{"compound": "bare Cu(100)", "system": "ordered monolayer of the thiol C4H10S (R-SH → RS* + ½ H2, R = butyl), 4.51 molecules per nm², 2 per cell", "method": "optB88-vdW on rev-vdW-DF2 geometries", "remark": "this kind of calculation missed its lab check; without the metal adatoms that real thiolates bind; such changes were mostly too negative; noisy by about 0.05 eV", "work function shift ΔΦ on coating [eV]": -1.34}
{"compound": "bare α-Al2O3(0001)", "system": "ordered monolayer of the carboxylic acid C13H10O2 (R-COOH → RCOO* + H*, R = biphenyl-4-yl, H* on a surface anion), 5.11 molecules per nm², 2 per cell", "method": "rev-vdW-DF2", "remark": "this kind of calculation missed its lab check; such changes were mostly too negative", "coating-induced vacuum level shift without band bending [eV]": -1.02}
{"compound": "bare m-HfO2(-111) surface", "system": "ordered monolayer of the thiol C12H23F3S (R-SH → RS* + H*, R = 12,12,12-trifluorododecyl, H* on a surface anion), grafting density 4.58 molecules/nm², 2 per simulation cell", "method": "r2SCAN+rVV10 on rev-vdW-DF2 geometries", "remark": "this kind of calculation missed its lab check; such changes were mostly too negative; protons moved, so the layer isn't quite the equation's product", "coating-induced vacuum level shift without band bending [eV]": 1.75}
{"compound": "adsorbate-free Mo(110) surface", "system": "ordered monolayer of the sulfonic acid C18H38O3S (R-SO3H → RSO3* + ½ H2, R = octadecyl), grafting density 3.58 molecules/nm², 1 per simulation cell", "method": "rev-vdW-DF2", "remark": "this kind of calculation missed its lab check; such changes were mostly too negative", "work function shift ΔΦ on coating [eV]": -2.71}